Computed values

## hydroxylated (0001) surface of α-Al₂O₃ with a bridging OH density of 15.3 nm⁻², reaction O-H* + (O)2MoF4* → (O)3MoF3* + HF (later ligand exchange; following O-H* + MoF6 → O-MoF5* + HF and then O-H* + O-MoF5* → (O)2MoF4* + HF; the grafted Mo is bonded to two O and one OH of the surface), surface supercell of 1.37 nm²
transition-state theory on HSE06-D3(BJ)//r2SCAN+rVV10 results
remark: r2SCAN+rVV10 missed its lab check on barriers; the products lie above the transition state
log10 of the rate constant of crossing the barrier in s⁻¹ (100 °C): 3.8
log10 of the rate constant of crossing the barrier in s⁻¹ (200 °C): 5.7
log10 of the rate constant of crossing the barrier in s⁻¹ (300 °C): 7.0
log10 of the rate constant of crossing the barrier in s⁻¹ (400 °C): 7.9

## surface reaction NH₃_ads + O_ads → NH₂_ads + OH_ads on Si-terminated NbSi₂(101̄2)
harmonic transition-state theory on r2SCAN+rVV10//rev-vdW-DF2 results
remark: the same calculation in rev-vdW-DF2 missed its lab check on barriers; the barrier may be too low, as DFT didn't follow the whole path
log10 of the backward rate constant in s⁻¹ (300 °C, per site at unit coverages): 5.8

## the gas-phase dissociation PdO(OH) → PdO + OH
PBE0-D3(BJ)//ωB97X-D3(BJ) results
remark: not checked against measurements
bond dissociation energy at 0 K: 2.74 eV

## a-InGaZnO₄ obtained at a quenching rate of 270 K ps⁻¹, O atom (bonded to 2 In, 1 Ga and 1 Zn; 2.85 Å from the defect) at an O vacancy (charge +2; the missing O was bonded to 2 In and 1 Ga; nearest metals Ga at 1.9 Å, In at 2.4 Å, In at 2.6 Å, Ga at 3.5 Å and Ga at 3.5 Å)
LAK on r2SCAN geometries results
remark: such values missed their lab check; a learned potential made the glass
quadrupole coupling C_Q of ¹⁷O: 3.48 MHz

## amorphous In-Ga-Zn oxide (In:Ga:Zn = 5:1:3), O atom (bonded to 1 In and 3 Zn; 2.95 Å from the defect) at interstitial H (charge -1; as H on metal; nearest metals Zn at 1.6 Å, Zn at 1.7 Å, Zn at 2.9 Å, In at 2.9 Å and Ga at 3.0 Å)
r²SCAN results
remark: not checked against measurements; a learned potential made the glass; usually not the lowest form at this charge; without the cell's charged background, about 0.2 eV higher per unit of positive charge; with the core hole its sign may differ
initial-state O 1s binding-energy shift (relative to its element's mean in the defect-free film): 0.09 eV
initial-state O 1s binding-energy shift (relative to the same atom without the defect): -0.05 eV

## a-InGaZnO (In:Ga:Zn = 5:1:6), O atom (bonded to 2 In and 2 Zn; to 1 In and 2 Zn without the defect; 2.97 Å from the defect) at an O vacancy holding two H (charge +2; as one H on metal and a hydroxyl; the missing O was bonded to 2 In and 1 Ga; nearest metals Ga at 1.7 Å, In at 2.1 Å, Zn at 3.2 Å, In at 3.3 Å and Zn at 3.4 Å)
r²SCAN results
remark: not checked against measurements; a learned potential made the glass; without the cell's charged background, about 0.2 eV higher per unit of positive charge; with the core hole its sign may differ
initial-state O 1s binding-energy shift (relative to its element's mean in the defect-free film): 0.48 eV
initial-state O 1s binding-energy shift (relative to the same atom without the defect): 0.20 eV

## a-In-Ga-O (cation ratio In:Ga = 3:1), In atom (bonded to 5 O; 3.73 Å from the defect) at an O vacancy holding one H (charge +1; as H on metal; the missing O was bonded to 3 In and 1 Ga; nearest metals In at 2.0 Å, In at 2.2 Å, In at 2.3 Å, Ga at 2.9 Å and In at 3.7 Å)
r²SCAN results
remark: such values missed their lab check, which had only other elements; a learned potential made the glass
quadrupole coupling C_Q of ¹¹⁵In: 324 MHz
field-gradient asymmetry η: 0.18

## Si(100)-(2×1), with one H on each dimer atom, band of the rock of CH3 bonded to Si (mixed with the antisymmetric Si-C stretch of CH3 bonded to Si; the 3rd highest in wavenumber of 3 such; 3 modes per cell) at the reacting site after the step Si-H* + SiMe3Cl → Si-SiMe3* + HCl, 1.2 nm² cell
rev-vdW-DF2 results
remark: the product may have lower forms
harmonic wavenumber (intensity-weighted mean): 674 cm-1